First-principles data

SevenNet-0 (machine-learned potential) gives Ti3Nb3Ge2Si (P-62m) a shear modulus (Hill average) of 32.09 GPa, a Young's modulus (Hill average) of 89.60 GPa, an elastic constant C11 of 197.1 GPa, an elastic constant C12 of 116.4 GPa, an elastic constant C13 of 126.1 GPa and an elastic constant C33 of 163.9 GPa.

PET-MAD-S 1.6 (machine-learned potential) gives Nb3TiC2Ge2 (P3m1) a shear modulus (Hill average) of 82.76 GPa, a Young's modulus (Hill average) of 213.6 GPa, an elastic constant C11 of 263.7 GPa, an elastic constant C12 of 98.32 GPa, an elastic constant C13 of 150.7 GPa and an elastic constant C33 of 204.6 GPa.